Simulation summary

Within r2SCAN meta-GGA, trigonal CoLaCa (P-3m1) is found to have a states at the Fermi level of 0.65 per eV per atom.

tetragonal Sn3Ir4Sr2Ge (P-4m2) was studied in r2SCAN meta-GGA, where its states at the Fermi level equals 0.46 per eV per atom.

orthorhombic Pd8V2Si (Immm) was studied in r2SCAN meta-GGA, where its states at the Fermi level equals 0.65 per eV per atom.

monoclinic Sn3IrLa3 (C2/m) was studied in r2SCAN meta-GGA, where its states at the Fermi level equals 0.62 per eV per atom.

monoclinic CuIrY2 (P21/m) was studied in r2SCAN meta-GGA, where its states at the Fermi level equals 0.77 per eV per atom.

tetragonal Pt7Ge2Sb (I4/mmm) was studied in r2SCAN meta-GGA, where its states at the Fermi level equals 0.29 per eV per atom.

Within r2SCAN meta-GGA, orthorhombic SnPd3Sr (Imma) is found to have a states at the Fermi level of 0.44 per eV per atom.

monoclinic Rh2O2F3 (C2/c) was studied in r2SCAN meta-GGA, where its states at the Fermi level equals 0.25 per eV per atom.

Within r2SCAN meta-GGA, cubic Pd12La4As (Im-3m) is found to have a states at the Fermi level of 0.21 per eV per atom.

triclinic Al24Pd9La4 (P-1) was studied in r2SCAN meta-GGA, where its states at the Fermi level equals 0.21 per eV per atom.

Within r2SCAN meta-GGA, orthorhombic AlV4C2 (Cmcm) is found to have a states at the Fermi level of 0.55 per eV per atom.

Within r2SCAN meta-GGA, hexagonal AlZrHf (P63/mmc) is found to have a states at the Fermi level of 0.86 per eV per atom.

Within r2SCAN meta-GGA, hexagonal MnSb is found to have a states at the Fermi level of 0.41 per eV per atom.

Within r2SCAN meta-GGA, Zr3Zn3Al (Imm2) is found to have a states at the Fermi level of 0.69 per eV per atom.

monoclinic MnCu2Cs3Cl8 (P21/m) was studied in r2SCAN+U+rVV10, where its states at the Fermi level equals 0.31 per eV per atom.

Within r2SCAN meta-GGA, orthorhombic Pd8Mg2As (Immm) is found to have a states at the Fermi level of 0.32 per eV per atom.

Within r2SCAN meta-GGA, Ca2MgRh3 (P63/mmc) is found to have a states at the Fermi level of 0.51 per eV per atom.

rhombohedral Zn3CaRb2F12 (R-3m) was studied in r2SCAN meta-GGA, where its states at the Fermi level equals 0.26 per eV per atom.

tetragonal CoLa2Ca2 (P4/mmm) was studied in r2SCAN meta-GGA, where its states at the Fermi level equals 0.88 per eV per atom.

Within r2SCAN meta-GGA, orthorhombic SnPd2Ba2 (Immm) is found to have a states at the Fermi level of 0.55 per eV per atom.

ScPd2Si3 (C2/m) was studied in r2SCAN meta-GGA, where its states at the Fermi level equals 0.44 per eV per atom.

Within r2SCAN meta-GGA, tetragonal ZnNi9V2 (P4/mmm) is found to have a states at the Fermi level of 0.21 per eV per atom.

Sc2MgZr4 (Cmmm) was studied in r2SCAN meta-GGA, where its states at the Fermi level equals 1.19 per eV per atom.

Within r2SCAN meta-GGA, orthorhombic AgLa2Ca (Immm) is found to have a states at the Fermi level of 1.28 per eV per atom.